Computed values

orthorhombic HfNF (space group Fdd2) by r2SCAN meta-GGA => magnetization M 0.00 Bohr magnetons per atom